formula	system	method	remark	ΔE_ads (negative means binding) [eV]
CF/fluorinated m-HfO₂(1̄11) (18.3 F nm⁻²)	molecularly adsorbed at 0.76 per nm²	RPBE-D3//r2SCAN+rVV10	not checked against measurements; the surface is metastable, as it has a lower form; at best metastable, as a reacted form is lower in r2SCAN+rVV10; a bond of the surface opens	-0.83
CF adsorbed on the fluorinated α-Al₂O₃(0001) surface with a bridging F density of 15.3 nm⁻²	molecularly adsorbed at 0.73 per nm²	RPBE-D3//r2SCAN+rVV10	not checked against measurements; at best metastable, as a reacted form is lower in r2SCAN+rVV10	-0.12